4H-SiC (space group P63mc), Be on C's site, 4H polytype, quasi-cubic (k) C site, charge +4, Be relaxed off the site, like an interstitial beside a vacancy, no free-carrier scattering, 1e20 defects/cm³, averaged over directions | r2SCAN + T-matrix and Boltzmann transport (remark: this method missed its lab check on dopants that give free carriers; the defect's scattering is probably a little low) | lattice thermal conductivity κL at 200 K 341 W/(m K) | lattice thermal conductivity κL at 400 K 136 W/(m K) | lattice thermal conductivity κL at 600 K 91.8 W/(m K)